First-principles data

| compound | space group | system | functional | remark | result |
|---|---|---|---|---|---|
| bixbyite yttrium oxide | - | diffusion of yttrium-site hafnium via yttrium vacancies, path: the lowest for long-range travel, charge -2 | GGA-PBEsol | a rival form or path lies close; not checked against measurements | migration volume (positive if pressure raises the barrier) 6.3 Å³; slope of the migration barrier with tensile biaxial strain in the (001) plane (minimum over orientations) -253 meV/%; slope of the migration barrier with tensile biaxial strain in the (001) plane (maximum over orientations) 73 meV/%; slope of the migration barrier with tensile strain under uniaxial stress along [110] (minimum over orientations) -148 meV/%; slope of the migration barrier with tensile strain under uniaxial stress along [110] (maximum over orientations) 51 meV/% |
| bromellite (beryllium oxide) | - | diffusion of interstitial gallium, path: the lowest for long-range travel within one plane, charge +1 | r²SCAN | a rival form or path lies close; not checked against measurements | migration volume (positive if pressure raises the barrier) 2.8 Å³; slope of the migration barrier with tensile biaxial strain in the (001) plane 46 meV/%; slope of the migration barrier with tensile strain under uniaxial stress along [100] (minimum over orientations) -19 meV/%; slope of the migration barrier with tensile strain under uniaxial stress along [100] (maximum over orientations) 46 meV/% |
| zinc-blende InP | F-43m | Fe migration by the vacancy mechanism, path: the lowest for long-range travel, on In's site, paired with a vacancy of In, charge -3 | GGA-PBEsol | a rival form or path lies close; the same calculation in r2SCAN missed its lab check | migration volume (positive if pressure raises the barrier) 2.4 Å³; slope of the migration barrier with tensile biaxial strain in the (001) plane (minimum over orientations) -52 meV/%; slope of the migration barrier with tensile biaxial strain in the (001) plane (maximum over orientations) 51 meV/%; slope of the migration barrier with tensile strain under uniaxial stress along [110] (minimum over orientations) -35 meV/%; slope of the migration barrier with tensile strain under uniaxial stress along [110] (maximum over orientations) 29 meV/% |
| sinoite (disilicon dinitride oxide) | - | diffusion of interstitial carbon, path: the lowest for long-range travel along one line, charge -2 | HSE | a rival form or path lies close; not checked against measurements | migration volume (positive if pressure raises the barrier) -3.4 Å³; slope of the migration barrier with tensile biaxial strain in the (001) plane 117 meV/%; slope of the migration barrier with tensile strain under uniaxial stress along [100] 45 meV/% |